Simulation summary

formula, space group, case, method, remark, result
gas-phase electron-impact dissociative ionization e + RuI2(CO) → RuI(CO)⁺ + I + 2e, -, -, PBE0-D3(BJ)//ωB97X-D3(BJ), "not checked against measurements; includes a large, rough spin-orbit shift", thermodynamic energy threshold E_thr at 0 K 10.62 eV
cubic indium phosphide, F-43m, Ta_In, r²SCAN+rVV10 with HSE06 band edges, -, zero-phonon line (ZPL) for electron capture at q = +2 0.84 eV; lattice relaxation energy for electron capture by the +2 charge state 0.14 eV; average phonon energy for electron capture in charge state +2 27 meV; Huang–Rhys factor (lower bound) for electron capture in the +2 charge state 5.0; classical electron capture barrier for charge state +2 0.93 eV; FWHM at 300 K of the luminescence from electron capture by a centre of charge +2 0.21 eV
Ni5Al3, Cmmm, "Ni vacancy, with the a axis shorter than b", DFT-PBEsol, the same calculation in r2SCAN missed its lab check on diffusion in compounds, "migration energy along the c axis 1.92 eV; defect formation energy plus migration barrier along the c axis, stoichiometric crystal at 300 °C 2.93 eV"
gas-phase dissociative ionization e⁻ + GeCl3(OiPr) → GeCl3 + OiPr⁺ (rearranged) + 2 e⁻, -, -, ωB97M-V//ωB97X-D3(BJ), not checked against measurements, thermodynamic energy threshold E_thr at 0 K 9.25 eV
low-density a-InGaZnO4 (ρ = 5.53 g/cm³), -, "Zn atom (bonded to 4 O; 2.96 Å from the defect) at interstitial H (charge +1; as a hydroxyl; nearest metals In at 2.6 Å, In at 2.7 Å, Zn at 2.8 Å, Zn at 3.0 Å and In at 3.1 Å)", DFT-r2SCAN, "not checked against measurements; a learned potential made the glass; without the cell's charged background, about 0.2 eV higher per unit of positive charge; with the core hole its sign may differ", initial-state Zn 1s binding energy relative to the average for zinc in the defect-free film 0.06 eV; initial-state Zn 1s core-level binding energy shift relative to the same atom in the defect-free structure -0.01 eV
amorphous TiO2, -, "reaction Ti-O + H2 → Ti-H + H-O of one molecule with one Ti-O bond, lowest found in a search over such bonds", r²SCAN on r²SCAN+rVV10 geometries, the same calculation in r2SCAN+rVV10 missed its lab check on reaction energies; a learned potential made the glass; the search is unsure in glasses with a metal; reducing the cations instead may be far more favourable; the attacked bond doesn't fully break, product-state energy with the free molecule plus empty glass as the zero of energy (negative = more stable) 0.60 eV
gaseous NiCl2(OH2), -, name: aquadichloronickel, binary-encounter-Bethe (BEB) theory on Hartree-Fock orbitals with an ωB97M-V threshold, not checked against measurements; Hartree-Fock's electronic state may differ from DFT's, ionization rate constant K_iz for Maxwellian electrons at T_e = 2 eV 2.2e-16 m³/s; ionization rate constant K_iz for Maxwellian electrons at T_e = 3 eV 2e-15 m³/s; ionization rate constant K_iz for Maxwellian electrons at T_e = 5 eV 1.4e-14 m³/s; ionization rate constant K_iz for Maxwellian electrons at T_e = 10 eV 7.6e-14 m³/s
Mn-substituted polar orthorhombic ZrO2 with Mn on 6.25% of cation sites and 3.12% of the O sites vacant to compensate it, -, "relaxed lattice parameters and positions (zero stress), one Zr30Mn2O62 SQS, no configurational averaging", r²SCAN+rVV10, -, "Q_Bader(Mn), mean 1.50 e; Q_Bader(Zr), mean 2.68 e; Q_Bader(O), mean -1.35 e"
H-covered Si(001)-2×1, -, "reaction Cl(g) + H* → HCl(g) (abstraction by a radical) at a surface Si atom, surface cell area 2.36 nm²", rev-vdW-DF2//r²SCAN+rVV10, r2SCAN+rVV10 missed its lab check on barriers; no saddle was found; the barrier from the intact adsorbed state is unknown; the path is probably at a poor site, "maximum uphill energy along the full pathway through desorption, from any state to any later one 0.24 eV"
gas-phase dissociation Rh(hfac)(C2H4)2⁻ → Rh(hfac)(C2H4)⁻ + C2H4, -, hfac: hexafluoroacetylacetonato, ωB97M-V//ωB97X-D3(BJ), not checked against measurements, ΔE of dissociation at 0 K 1.38 eV
acid hydrolysis of the Sn–O bond in the SnO2 cluster model Sn(OH)3-OSn(OH)3 by aqueous H3O⁺, -, "1 further explicit water, etchant at 1 mol/L, hydrolysis", r²SCAN-D4/SMD//B3LYP-D4, "this method missed its lab check; includes the metal's uptake of water; the metal may hold too few waters; with so few waters the separated reactants lie too high, so the etchant seems too reactive; forms with a further bridge, which can be much lower, were left out", ΔG_RC relative to isolated reactants (T = 25 °C) -52.3 kJ mol⁻¹; G(TS) − ΣG(isolated reactants) for Sn–O bond cleavage at 25 °C -12.8 kJ mol⁻¹; free energy of the product complex with respect to the isolated reactants at 25 °C -14.8 kJ mol⁻¹
copper, Fm-3m, "C_i–P_Cu defect pair, 108-site supercell, pair distance 1.75 Å, no shared host neighbors, C coordinated to 4 Cu", DFT-r2SCAN, not checked against measurements, binding energy (positive for attraction) 0.304 eV